DFT results

| Formula | Symmetry | Case | Theory | Remark | Result |
|---|---|---|---|---|---|
| ScB$_{3}$N$_{4}$ | Amm2 | - | PBEsol | - | hole effective mass (harmonic mean over directions) 1.153 m₀ |
| InSiO | R-3m | - | MACE-MPA-0 (machine-learned potential) | - | V/N 16.6 Å³/atom |
| ordered Zr$_{0.5}$Ti$_{0.5}$AsSe | C2/c | - | MS-B86bl | doubtful: it includes the strain energy of another functional's geometry | energy relative to the Imm2 ordering 4.070 meV per atom |
| Cu$_{8}$Ge | I4/mmm | - | PBEsol | - | ΔE$_{f}$ -0.02 eV/atom |
| In$_{2}$GeS | Pmn2$_{1}$ | P = 6 GPa | r²SCAN | - | V/N 20.7 Å³/atom |
| Mo$_{3}$Pt$_{4}$Co | Cmm2 | cell parameters taken from Mo$_{3}$Ru$_{4}$Co | PBEsol | - | density of states within about 0.2 eV of the Fermi energy 0.901 states/eV per atom; Hill shear modulus 135.2 GPa; E$_{Hill}$ 361.2 GPa; ν$_{H}$ 0.336; polycrystalline P-wave velocity 5.668 km s⁻¹; polycrystalline shear wave velocity 2.819 km s⁻¹ |
| ZrNb$_{2}$AlC$_{2}$ | P6$_{3}$/mmc | - | PBEsol+DMFT | - | maximum dynamically screened moment of a d shell in the paramagnetic state 0.030 μB; maximum instantaneous local moment of a d shell 1.685 μB; effective mass enhancement 1.060 |
| Hf$_{2}$ZrN$_{2}$ | R3m | - | PET-OMat-S (machine-learned potential) | - | ΔE$_{f}$ -1.50 eV/atom |